[DLPNO-CCSD(T)/CBS//B3LYP-D4 plus ωB97M-V/SMD solvation] reaction between H2O2 and In(OH)2(OGa(OH)2(H2O))(H2O) in water yielding In(OH)2(OOH)(H2O) and Ga(OH)3(H2O), in pure water, 1 M undissociated molecules, continuum solvation only (remark: checked against only a few measurements): Gibbs energy of reaction at 25 °C = 44.5 kJ/mol
[r2SCAN] 4H-SiC in P63mc, Be on C's site, on the quasi-cubic site of C, net spin 1 μB at charge -1 and 0 μB at charge -2 (remark: the same atoms are lower as another defect): mass-weighted displacement ΔQ between the charge states (-1/-2) = 0.97 amu^½ Å, largest displacement of an atom between the charge states (-1/-2) = 0.08 Å
[LC-ωPBE-D3(BJ)/SMD//B3LYP-D4] HCl-mediated Si–Ge bond scission in the SiGe model cluster SiH2(GeH3)-GeH3 in water, 3 extra explicit H2O, [preassociated etchant] = 1 M, direct route, no adduct (remark: this method missed its lab check; the change with temperature is unreliable; rough, as its top isn't a saddle; ωB97M-V's barriers for Ge and SiGe are far above those from measured etch rates): log10 of the Eyring rate per bond in s⁻¹ (80 °C, 1 mol/L of preassociated etchant) = -6.4
[B3LYP-D4/C-PCM] first intermediate in the aqueous cleavage of the Si-N bond of SiH2(NH2)-NHSiH3 (a cluster model of hydrogen-rich nitride or polysilazane) by HF2⁻, 3 further explicit waters, etchant at 1 mol/L, associative path; at this point: adduct: Si-N distance (bond to the leaving group) = 1.745 Å, Si-F distance (new bond) = 1.738 Å, angle between the new bond and the bond to the leaving group = 92 degrees